DFT results

B2GP-PLYP-D3(BJ)//ωB97X-D3(BJ) predicts that Cl atom elimination from LaFCl2 upon gas-phase electron capture to leave the LaFCl⁻ anion (remark: not checked against measurements) has a thermochemical threshold energy at 0 K of 4.16 eV.
B2GP-PLYP-D3(BJ)//ωB97X-D3(BJ) gives the gas-phase dissociative ionization e⁻ + Si(tBu)Cl3 → Si(tBu)Cl2⁺ + Cl + 2 e⁻ (remark: not checked against measurements) a thermochemical threshold energy at 0 K of 11.72 eV.
B2GP-PLYP-D3(BJ)//ωB97X-D3(BJ) gives dissociative electron attachment to gas-phase NbF5(CO) yielding F⁻ and NbF4(CO) (remark: not checked against measurements) a thermochemical threshold energy at 0 K of 1.93 eV.
CCSD(T)//ωB97X-D3(BJ) predicts that the gas-phase electron-impact dissociative ionization Rh(CO)2(NO) + e⁻ → CO⁺ + Rh(CO)(NO) + 2e⁻ (remark: not checked against measurements; some of this molecule's thresholds have a large triples correction) has a thermochemical threshold energy at 0 K of 15.06 eV.
PBE0-D3(BJ)//ωB97X-D3(BJ) predicts that dissociative electron attachment to gas-phase GaH2(AsH3) yielding H⁻ and GaH(AsH3) (remark: not checked against measurements) has a thermochemical threshold energy at 0 K of 1.26 eV.
ωB97M-V//ωB97X-D3(BJ) gives the gas-phase ion-pair formation e⁻ + SiMe2(nBu) → SiMe2⁻ + nBu⁺ (rearranged) + e⁻ (remark: not checked against measurements) a thermochemical threshold energy at 0 K of 9.05 eV.